Computed values

When a surface Hf atom (bonded to 3 O and 4 F, and to Cl of the adsorbate; 2.0 Å below the adsorbate-free surface's top heavy atom) beside intact adsorbed ZrCl4 on fluorinated m-HfO2(-111) slab with 18.3 F atoms per nm² of surface (adsorbate coverage of 0.76 per nm²) is calculated with r²SCAN ΔSCF on r²SCAN+rVV10 geometries (remark: its lab check passed, but had no case like this; the surface is metastable, as it has a lower form; partly dissociated, with a bond stretched by over 18%; its calibration, in a metal, may not carry over; less sure, as electrons probably drifted into a level that the hole pulls down; less sure for a transition metal in a compound), the binding energy E_b of the hafnium 4f7/2 level with respect to the vacuum level of the surface without adsorbates (calibrated to one measured line) is 24.80 eV.